bixbyite In2O3, complex formed by tungsten incorporated on the indium sublattice and the oxygen self-interstitial, charge +3, C1 symmetry | RPBE at r2SCAN's lattice | O–O bond length at the defect: 1.474 Å
bare hexagonal La2O3(0001), surface O atom (bonded to O and 4 La; 2.2 Å below the adsorbate-free surface's top heavy atom) beside reacted ClF3 (split into ClF (on La) and 2 × F (on La)), coverage 0.83 per nm² | r2SCAN+rVV10 (remark: other products may be lower) | d(O–O): 1.48 Å | shortest O–La bond length: 2.60 Å | distance from O to its farthest bonded La neighbor: 2.86 Å
α-cristobalite SiO2(101) with 4.9 single silanols per nm², O atom (in C4H10GaO3; bonded to O and C) of the adsorbed product of the step O-GaEt2* + O3 → O-GaEt(OOOEt)* (earlier: GaEt3 binds at O-H and loses Et as C2H6), coverage 0.61 per nm² | r2SCAN+rVV10 (remark: the product may have lower forms) | d(O–O): 1.43 Å | bond length d(O-C): 1.43 Å | z coordinate relative to the highest non-hydrogen atom of the slab without adsorbate: 1.9 Å